[LAK on r²SCAN geometries] InGaZnO4 (R3m) with Sc on 25% of the Ga sites (3.1×10²¹ cm⁻³), crystal with Ga and Zn in separate layers, periodic array of neutral dopants, at the undoped r2SCAN lattice, no spin-orbit coupling (remark: not checked against measurements): number of delocalized host-band carriers per dopant atom = 0.00
[TASK on r²SCAN geometries] Ge-doped 4H-SiC (P6₃mc, 1.56% of C sites substituted, 7.6×10²⁰ cm⁻³), charge-neutral periodic doping, quasicubic site bonded to 4 silicon atoms, cell fixed to the undoped r2SCAN lattice, dopant site symmetry 3m, no spin-orbit interaction (remark: not checked against measurements; another form is close in energy, and other methods may prefer it): number of delocalized host-band carriers per dopant atom = 0.00
[LAK on r²SCAN geometries] Fd-3m Ge_(1−x)Sn_x with x = 0.781% (3.4×10²⁰ substitutional Sn atoms per cm³), regularly spaced neutral dopants, constrained to the pristine r2SCAN cell, no SO coupling, CBM assigned to the L point (remark: not checked against measurements): number of delocalized host-band carriers per dopant atom = 0.00
[DFT (r2SCAN)] Si (Fd-3m) with Sn on 0.463% of the Si sites (2.3×10²⁰ cm⁻³), periodic array of neutral dopants, at the undoped r2SCAN lattice, no spin-orbit coupling (remark: not checked against measurements): number of delocalized host-band carriers per dopant atom = 0.00
[DFT (r2SCAN)] GaN (P63mc) at a doping level of 1.2×10²¹ cm⁻³ (2.78% substitution of N by Si), regularly spaced neutral dopants, constrained to the pristine r2SCAN cell, no SO coupling (remark: not checked against measurements; one dopant per cell can't show mixed charge states): number of delocalized host-band carriers per dopant atom = 0.00
[TASK on r²SCAN geometries] 4H-SiC (P63mc) with a substitutional Sn concentration of 1.0×10²¹/cm³ (2.08% of Si lattice sites), neutral dopant in a periodic supercell, hexagonal site with 4 C neighbors, undoped r2SCAN lattice parameters, 3m site symmetry, without SOC (remark: not checked against measurements; another form is close in energy, and other methods may prefer it): number of delocalized host-band carriers per dopant atom = 0.00
[LAK on r²SCAN geometries] F-43m 3C-SiC with Sn impurities filling 3.12% of the C sites (N_Sn = 1.5×10²¹ cm⁻³), regularly spaced neutral dopants, constrained to the pristine r2SCAN cell, no SO coupling (remark: not checked against measurements): number of delocalized host-band carriers per dopant atom = 0.00
[LAK on r²SCAN geometries] SiGe (F-43m) with C replacing 0.926% of the Ge atoms (2.2×10²⁰ cm⁻³), non-SOC calculation, ordered alloy host at its undoped r2SCAN lattice constants, periodic neutral impurity array (remark: not checked against measurements): number of delocalized host-band carriers per dopant atom = 0.00
[LAK on r²SCAN geometries] SiGe (F-43m) with C on 1.56% of the Si sites (3.7×10²⁰ cm⁻³), ordered alloy, periodic array of neutral dopants, at the undoped r2SCAN lattice, no spin-orbit coupling (remark: not checked against measurements): number of delocalized host-band carriers per dopant atom = 0.00
[DFT (r2SCAN)] F-43m 3C-SiC with In impurities filling 3.12% of the C sites (N_In = 1.5×10²¹ cm⁻³), regularly spaced neutral dopants, constrained to the pristine r2SCAN cell, no SO coupling (remark: not checked against measurements; one dopant per cell can't show mixed charge states): number of delocalized host-band carriers per dopant atom = 0.00
[LAK on r²SCAN geometries] Sb-doped In₂O₃ (Ia-3, 6.25% of In sites substituted, 1.9×10²¹ cm⁻³), neutral dopant in a periodic supercell, site coordinated by 6 O, undoped r2SCAN lattice parameters, without SOC (remark: not checked against measurements; one dopant per cell can't show mixed charge states): number of delocalized host-band carriers per dopant atom = 0.00
[HSE06 on r²SCAN geometries] InGaZnO4 (R3m) with Tl on 11.1% of the Ga sites (1.4×10²¹ cm⁻³), crystal with Ga and Zn in separate layers, periodic array of neutral dopants, at the undoped r2SCAN lattice, no spin-orbit coupling (remark: not checked against measurements): number of delocalized host-band carriers per dopant atom = 0.00, computed band gap Eg of the undoped host = 2.995 eV, computed Eg between filled and empty bands (doped supercell, sampled k-points) = 2.794 eV